We ran DFT (r2SCAN) on an O atom (bonded to 2 Ga and 1 Zn; 3.91 Å from the defect) at an O vacancy holding two H (charge +2; as one H on metal and a hydroxyl; the missing O was bonded to 1 Ga and 2 Zn; nearest metals Ga at 1.7 Å, Zn at 2.1 Å, Zn at 2.1 Å, Zn at 2.9 Å and Zn at 3.8 Å) in amorphous Ga-Zn oxide (Ga:Zn = 1:1) (remark: not checked against measurements; a learned potential made the glass; without the cell's charged background, about 0.2 eV higher per unit of positive charge; with the core hole its sign may differ) and found that its initial-state O 1s binding-energy shift (relative to its element's mean in the defect-free film) is 0.07 eV and its initial-state O 1s binding-energy shift (relative to the same atom without the defect) is 0.21 eV.

We ran PBE0-D3(BJ)/SMD//B3LYP-D4 with 12 explicit outer waters on the one-electron reduction of aqueous [WOF3(OH)(H2O)]⁻ to [WF3(OH)3]²⁻ (remark: the method's mean absolute error on like measurements is 0.19 V) and found that its standard reduction potential vs SHE is -1.20 V.

We ran DFT (r2SCAN) on the Y_Hf–H_i center in HZO [Pc, monoclinic] (polar orthorhombic phase, alternating Hf/Zr (001) layers, charge state 0) (remark: such values missed their lab check) and found that its initial-state O 1s binding-energy shift from the perfect crystal (one atom 1.1 Å from the defect's centre) is 1.51 eV, its initial-state O 1s binding-energy shift from the perfect crystal (one atom 2.0 Å from the defect's centre) is -0.23 eV, its initial-state O 1s binding-energy shift from the perfect crystal (one atom 2.2 Å from the defect's centre) is -0.20 eV, its initial-state O 1s binding-energy shift from the perfect crystal (one atom 2.4 Å from the defect's centre) is -0.24 eV, its initial-state O 1s binding-energy shift from the perfect crystal (one atom 2.8 Å from the defect's centre) is -0.28 eV and its initial-state O 1s binding-energy shift from the perfect crystal (one atom 2.9 Å from the defect's centre) is 0.10 eV.

When (V_O + F) near the interface of amorphous SiO2 with overlying monoclinic HfO2(001) (interface 1, 2.5 Å deep in the monoclinic HfO2) is calculated with DFT (r2SCAN) (remark: one site in one model; not checked against measurements), the binding energy (positive if bound) relative to a free F atom (charge +1 before and after) is 6.96 eV, the binding energy (positive if bound) relative to a free F atom (Fermi level at the VBM of monoclinic HfO2) is 4.15 eV, the binding energy (positive if bound) relative to a free F atom (Fermi level at mid-gap of monoclinic HfO2) is 6.44 eV and the binding energy (positive if bound) relative to a free F atom (Fermi level at the CBM of monoclinic HfO2) is 4.80 eV.